{"formula": "bare Ru(0001)", "case": "reaction HfCl4 → HfCl3* + Cl* at a full inhibitor layer of (dimethylamino)trimethylsilane (bound by SiMe3(NMe2) → SiC5H14N* + ½ H2; 1.9 per nm²), less one molecule per cell,, 1.57 nm² cell, gas at 10 Pa", "xc": "transition-state theory on optB88-vdW//r²SCAN+rVV10", "remark": "not checked against measurements; with estimated vibrations", "Arrhenius activation energy of the reaction from the adsorbed state at 250 °C [eV]": 0.62, "log10[k(250 °C)/s⁻¹] for the adsorbed precursor state reacting": 7.1, "log10 of the back-reaction rate constant in s⁻¹ at 250 °C": 9.9, "log10 of the forward rate per site in s⁻¹ at 250 °C, ignoring the reverse reaction": 4.1}
{"formula": "amorphous SiO2 dried to 1.4 free OH per nm², with strained Si atoms exposed", "case": "reaction [C4H9S]* + MoO2Cl2 → Cl* + [C4H9S]MoO2Cl at a full inhibitor layer of butanethiol (bound by BuSH → C4H9S* + H*; 0.7 per nm²), 1.45 nm² supercell, gas pressure 10 Pa", "xc": "transition-state theory on r²SCAN+rVV10", "remark": "not checked against measurements; one patch of a glass that a learned potential made; the slab has a lower form; with estimated vibrations", "Arrhenius activation energy of the reaction from the adsorbed state at 400 °C [eV]": 1.03, "log10 of the attempt frequency for reaction from the adsorbed state in s⁻¹ at 400 °C": 11.8, "log10[k(400 °C)/s⁻¹] for the adsorbed precursor state reacting": 4.1, "log10 of the back-reaction rate constant in s⁻¹ at 400 °C": 5.8, "base-10 logarithm of the reactive sticking coefficient, 400 °C": -7.9}
{"formula": "amorphous Si3N4 with 4.3×10¹⁴ cm⁻² NH2 and 4.3×10¹⁴ cm⁻² NH", "case": "reaction [CHO2]* + HfCl4 → Cl* + [CHO2]HfCl3 at a full inhibitor layer of HCOOH (bound by HCOOH + NH2* → CHO2* + NH3; 4.3 per nm²), less one molecule per cell,, 1.16 nm² supercell, gas pressure 10 Pa", "xc": "transition-state theory on ωB97M-V//r²SCAN+rVV10", "remark": "not checked against measurements; an unconfirmed saddle; its edge-sharing tetrahedra may be unusually reactive; one patch of a glass that a learned potential made; the slab has a lower form; with estimated vibrations", "Arrhenius activation energy of the reaction from the adsorbed state at 250 °C [eV]": 1.29, "log10[k(250 °C)/s⁻¹] for the adsorbed precursor state reacting": 0.7, "log10 of the back-reaction rate constant in s⁻¹ at 250 °C": 7.2, "base-10 logarithm of the reactive sticking coefficient, 250 °C": -2.0}
{"formula": "amorphous Al2O3 with 7.2 OH per nm²", "case": "reaction O-H* + MoO2Br2 → O-MoO2Br* + HBr, 1.11 nm² cell, gas at 10 Pa", "xc": "transition-state theory on ωB97M-V//r²SCAN+rVV10", "remark": "r2SCAN+rVV10 missed its lab check on sticking probabilities; includes a surface proton's move; one patch of a glass that a learned potential made; other bonds change too; the slab has a lower form", "Arrhenius activation energy of the reaction from the adsorbed state at 250 °C [eV]": 0.74, "log10[k(250 °C)/s⁻¹] for the adsorbed precursor state reacting": 6.2}